1. SmYCo4 [No. 216]: phonons alone in PBEsol, with the spins held in order, at 300 K electron MFP for e-ph scattering ℓ_e-ph(300 K) 3.7 nm, electron-phonon resistivity ρ_e-ph at T = 300 K 49.69 μΩ·cm
2. Y11Ge10 [No. 139]: r²SCAN spectral bandwidth of optical hyperbolicity 0.00 eV, chroma √(a*² + b*²) 2, lightness L* 75, a* -1, CIE b* 1, minimum principal-axis plasma energy ħω_p,min 1.15 eV